## Ga₂AlB₂As₅ in Cm, #8
DFT-PBEsol results
E_f: -0.09 eV per atom

## Be₂Al₂Si₂P₅N in P1, #1
DFT (r2SCAN) results
remark: doubtful: differences from other cells or methods may come from unequal k-meshes, smearings or other settings
mean electronic dielectric constant ε_∞: 8.540

## MgScInZn in Pmmm, #47
HSE12s results
average DOS within approximately ±0.2 eV of the Fermi level: 0.366 states/eV per atom
avg. Fermi velocity v_F: 8.088 10⁵ m/s

## LiBiF4 in I41/amd
HSE12s results
theoretical minimum direct energy gap: 6.492 eV
hole effective mass (harmonic mean over directions): 3.125 m_e

## Ni7Zn in Fm-3m
SCAN results
net spin moment: 0.54 Bohr magnetons per atom

## RbAg2Cl3 in Immm
DFT-PBEsol results
volume per atom: 25.8 Å^3/atom

## Sr₂Ca₂SbBiO in I4mm, #107, +2% uniaxial deformation along [001]
DFT (r2SCAN) results
minimum optical phonon frequency ω_min at the Γ point (imaginary modes negative): 63.94 1/cm

## Y₂NBr₃ in C2/m, #12
r2SCAN+D3(BJ)-ATM results
E_f: -2.28 eV per atom

## In3SbP2As2 in Amm2
AM05 results
average DOS within approximately ±0.2 eV of the Fermi level: 0.247 states/eV per atom

## Hg₂Zn₂SeTe₃ in P-4m2, #115
hybrid DFT (HSE06) results
theoretical minimum direct energy gap: 0.644 eV

## Mg₂La₄TlGaN₂ in I4/mmm, #139
DFT-PBEsol results
remark: doubtful: the cell and its end members may not have kept one structure
mixing enthalpy with respect to P4/mmm MgLa₂TlN and P4/mmm MgLa₂GaN: 4.329 meV per atom

## SnPtS₃Se in Cm, #8, +3% strain along the [001] axis, no transverse cell relaxation
rVV10 results
E(ε) − E(0): 8.228 meV per atom
stress along the uniaxial loading direction (positive for tension): 3.792 GPa